Crystal  Space group  Case  Theory  Remark  Result
α-Al2O3  R-3c  hydrogen interstitial, charge -1, S6 symmetry, atom: the defect's H, with 2 Al as neighbours  r²SCAN  -  on-site force constant (stiffest axis, with all other atoms held) 17.5 eV/Å²; on-site force constant (middle axis, with all other atoms held) 6.88 eV/Å²; on-site force constant (softest axis, with all other atoms held) 6.83 eV/Å²; harmonic zero-point energy with H less that with D 88 meV
perovskite compound SrTiO3  -  (110) film at +0.5% biaxial strain, space group Cc, pseudocubic axes a ≤ b  LDA  the same calculation in PBEsol on the r2SCAN+rVV10 structure missed its lab check; its symmetry isn't settled  optical permittivity along a 6.32; optical permittivity along b 6.32; optical permittivity along c 6.35
the aqueous equilibrium [Hf(OH)2(H2O)6]²⁺ + C2H5NO2 ⇌ [Hf(C2H5NO2)(OH)2(H2O)3]²⁺ + 3 H2O  -  ligand, in any protonation state: glycinate  DLPNO-CCSD(T)/CBS//B3LYP-D4 plus ωB97M-V/SMD solvation with no outer waters  not checked against measurements, and ωB97M-V/SMD's mean absolute error on binding constants is 8.1 log units  log10 of the equilibrium constant at 25 °C 10.1
gaseous ReBr4  -  name: rhenium tetrabromide  ωB97X-D3(BJ)  -  Hirshfeld charge on the Re atom 0.32 e; Hirshfeld charge on each Br atom -0.08 e; Hirshfeld spin population on the Re atom 2.24; Hirshfeld spin population on each Br atom 0.19
amorphous InGaZnO4 with 6.9 OH per nm²  -  Zr atom (bonded to 3 N and 5 C, and to O of the surface) of intact adsorbed ZrCp(NMe2)3, coverage 0.86 per nm²  HSE06 ΔSCF on r²SCAN+rVV10 geometries  not checked against measurements; one small patch, and a learned potential made the glass; the surface is metastable, as it has a lower form; at best metastable, as a reacted form is lower; less sure for a transition metal in a compound  core-level Zr 3d5/2 binding-energy shift (relative to Zr bonded to 3 N and 5 C in gaseous ZrCp(NMe2)3) 1.17 eV
4H-SiC  P63mc  C on Si's site next to interstitial C, 4H polytype, charge +1, Cs symmetry, local vibrational mode: the 4th highest of 7  r²SCAN  may lie within the host's longitudinal optical band  harmonic wavenumber 991 cm-1; harmonic wavenumber (¹³C in place of ¹²C at both of the defect's C) 981 cm-1
Cu2O(100) with 5.6 bridging OH per nm² (a model of copper's native oxide)  -  reaction [C2H3O2]* + Hf(NMe2)4 → NMe2* + [C2H3O2]Hf(NMe2)3* (Hf(NMe2)4 = tetrakis(dimethylamido)hafnium) at a full inhibitor layer of acetic acid (bound by AcOH + OH* → C2H3O2* + H2O; 5.6 per nm²), 1.43 nm² cell, gas at 10 Pa  transition-state theory on optB88-vdW//r²SCAN+rVV10  not checked against measurements; an unconfirmed saddle; in the adsorbed product the ligand only bridges to the surface; the product can fall back, so it assumes a further step that takes 1 s; with estimated vibrations  log10 of the net rate per site in s⁻¹, ignoring competing reactions (150 °C) -18.9; log10 of the net rate per site in s⁻¹, ignoring competing reactions (250 °C) -19.0; log10 of the net rate per site in s⁻¹, ignoring competing reactions (350 °C) -19.1
non-crystalline In-Zn oxide of metal composition In:Zn = 1:2  -  O atom (bonded to 2 In and 1 Zn; to 2 In and 2 Zn without the defect; 2.85 Å from the defect) at an O vacancy (charge +2; the missing O was bonded to 4 In; nearest metals In at 2.4 Å, In at 2.4 Å, In at 2.5 Å, In at 2.7 Å and Zn at 3.0 Å)  LAK on r²SCAN geometries  such values missed their lab check; a learned potential made the glass; the structure isn't a minimum in HSE06; the sign means little, as η is near 1  quadrupole coupling C_Q of ¹⁷O -4.55 MHz